First-principles data

Calculations on a lone Mg adatom on Ti-terminated TiN(111) with nothing else adsorbed with rev-vdW-DF2 yield a d(ad–Ti), shortest, most stable site of 2.85 Å, a vertical adatom height in the most favourable adsorption site, referenced to the clean surface's outermost atom of 2.28 Å and a magnitude of the adatom's Hirshfeld magnetic moment (spin only) at the lowest-energy site of 0.00 μB. With DFT (PBEsol), we obtain for a single Co adatom on 1 ML pseudomorphic Ti/Ta(110) (remark: functionals disagree on its spin; the added element's arrangement is assumed) a nearest-neighbor Ti distance at the saddle point of the minimum-barrier hop of 2.18 Å, an adatom height at the transition state of the easiest hop, relative to the clean surface's outermost atom of 1.58 Å, a Bader charge at the transition state for the most favourable hop of -0.97 e and an abs(μ_spin) on the adatom (Hirshfeld, easiest-hop saddle) of 0.04 μB. With DFT (PBEsol), we obtain for a single silicon atom on the (0001) face of titanium (remark: the program warned about an electronic state) a nearest-neighbor Ti distance at the saddle point of the minimum-barrier hop of 2.45 Å, an adatom height at the transition state of the easiest hop, relative to the clean surface's outermost atom of 1.77 Å and an abs(μ_spin) on the adatom (Hirshfeld, easiest-hop saddle) of 0.00 μB. Calculations on the Ru monomer on W(110) with a quarter of the first-layer atoms replaced by Ti with r2SCAN+rVV10 (remark: the added element's arrangement is assumed) yield a nearest-neighbor Ti distance at the saddle point of the minimum-barrier hop of 2.27 Å, an adatom height at the transition state of the easiest hop, relative to the clean surface's outermost atom of 1.69 Å, a Bader charge at the transition state for the most favourable hop of -0.68 e and an abs(μ_spin) on the adatom (Hirshfeld, easiest-hop saddle) of 0.00 μB.